At the DFT-PBEsol level, hexagonal CaCuAs (P-6m2) shows a density of states within about 0.4 eV of the Fermi level of 0.247 states/eV per atom.
According to DFT-PBEsol, tetragonal ZrTiSi2Te2 (P4mm) has a density of states within about 0.4 eV of the Fermi level of 0.280 states/eV per atom, a shear modulus (Hill average) of 61.51 GPa, a Young's modulus (Hill average) of 147.4 GPa, an elastic constant C11 of 208.9 GPa, an elastic constant C12 of 56.41 GPa and an elastic constant C13 of 58.13 GPa.